Calculated properties

r²SCAN gives a Sn–F defect pair (Sn(Hf)–F(i)) in m-HfO2 (in the q = -3 charge state) an atoms-in-molecules (AIM) charge of one hafnium atom 3.8 Å from the defect's center of 2.65 e and an atoms-in-molecules (AIM) charge of one oxygen atom 3.9 Å from the defect's center of -1.27 e.